| Formula | System | Theory | Remark | ΔΔE_ads vs. clean surface (positive = weaker binding) [eV] |
|---|---|---|---|---|
| Al(C2H5)3 adsorbed on the CH2CHCH2-precovered (2.9 nm⁻²), Al/Ir-terminated IrAl(110) surface | surface cell area 1.02 nm² | RPBE//rev-vdW-DF2 | the same calculation in rev-vdW-DF2 missed its lab check on clean surfaces; an adsorbed state may be short-lived; it may split as it lands; a bond is so stretched that an adsorbate may be little more than its pieces | 1.69 |